First-principles data

evGW0@r²SCAN run on chromium sulfide chloride (CrSCl) in P3m1 finished: calculated VBM–CBM gap = 3.21 eV
CAM-B3LYP run on K3RbAl4As4O2 in P1 finished: calculated VBM–CBM gap = 5.28 eV